Calculated properties

Formula  Space group  System  Theory  Remark  Result
orthorhombic Ni2CuIn  Amm2, No. 38  -  LDA  -  mean density of states in a window of roughly ±0.2 eV centred on E_F 0.463 states/eV per atom
monoclinic Pd2NiPtGe4  Pm, No. 6  -  PBEsol  -  mean density of states in a window of roughly ±0.2 eV centred on E_F 0.317 states/eV per atom
orthorhombic TiMoSi2  Pmm2, No. 25  -  r2SCAN  -  mean density of states in a window of roughly ±0.2 eV centred on E_F 0.426 states/eV per atom; mean Fermi speed 5.637 10⁵ m/s
ZrTi2V2N5  Immm  -  PBE  -  mean density of states in a window of roughly ±0.2 eV centred on E_F 0.612 states/eV per atom
hexagonal AgAl  P-6m2, No. 187  -2% (0001) biaxial strain  PBEsol  -  mean density of states in a window of roughly ±0.2 eV centred on E_F 0.238 states/eV per atom; mean Fermi speed 9.823 10⁵ m/s; average in-plane stress (σ_xx + σ_yy)/2 (tensile > 0) -3.285 GPa
trigonal W2Ta  P-3m1, No. 164  -  r2SCAN  -  mean density of states in a window of roughly ±0.2 eV centred on E_F 0.430 states/eV per atom; mean Fermi speed 7.301 10⁵ m/s
trigonal Ga2AlSbN2As2  P3m1, No. 156  -  RPBE+D3  -  mean density of states in a window of roughly ±0.2 eV centred on E_F 0.210 states/eV per atom
Ni2VSb  Fm-3m  -  r2SCAN  -  mean density of states in a window of roughly ±0.2 eV centred on E_F 0.848 states/eV per atom; mean Fermi speed 2.456 10⁵ m/s; spin polarization around the Fermi energy 44.26 %; highest spin moment of any atom 2.017 μ_B
tetragonal BaMgPCl  P4/nmm, No. 129  at the lattice parameters of BaMgAsCl  PBEsol  -  mean density of states in a window of roughly ±0.2 eV centred on E_F 0.112 states/eV per atom
corundum V2O3  R-3c  -  r2SCAN+rVV10  doubtful  mean density of states in a window of roughly ±0.2 eV centred on E_F 0.608 states/eV per atom; spin polarization around the Fermi energy 85.11 %
B2 PdBe  Pm-3m, No. 221  -  PBEsol  -  mean density of states in a window of roughly ±0.2 eV centred on E_F 0.412 states/eV per atom; mean Fermi speed 5.996 10⁵ m/s
tetragonal TiCo2Al  P4/mmm, No. 123  -0.8% strain applied along the [001] axis  LDA  -  mean density of states in a window of roughly ±0.2 eV centred on E_F 0.625 states/eV per atom; mean Fermi speed 3.039 10⁵ m/s; elastic strain energy 0.282 meV atom⁻¹; uniaxial stress (+ tensile, − compressive) -2.047 GPa